DFT results

Within DFT-r2SCAN, cadmium incorporated on the hafnium sublattice in HfZrO4 (hafnium zirconium oxide) (space group P-1) (alloy with ordered site occupancies) is found to have a distance from the Cd atom to its nearest neighbour, O (charge 0) of 2.15 Å, a displacement of the Cd atom from the lattice site (charge 0) of 0.11 Å, a distance from the Cd atom to its nearest neighbour, O (charge -1) of 2.15 Å and a displacement of the Cd atom from the lattice site (charge -1) of 0.08 Å.
Within DD-PBE0 on HSE06 geometries, the vacancy-zinc pair (V_Ga–Zn_Ga) in wurtzite GaN (space group P63mc) (charge -1, spin 3/2, about C1 symmetry, nucleus: Ga with 4 N at 1.93 to 1.95 Å, 3.86 Å from the atom with the most spin) is found to have a quadrupole coupling eQVzz/h of ⁶⁹Ga of 10.7 MHz and a net spin on the atom (in its Voronoi cell) of -0.003 electrons.